Simulation summary

H2O2_ad on the iridium (111) facet already bearing Cp ligands at a surface density of 1.9 nm⁻², supercell area of 1.61 nm²; rev-vdW-DF2 (remark: the layer has a lower arrangement that the search missed); shortest interfacial O–Ir bond, adsorbate O to surface Ir: 2.29 angstrom; max. O-H bond length (adsorbate): 1.00 angstrom; O–O bond length in the adsorbate: 1.49 angstrom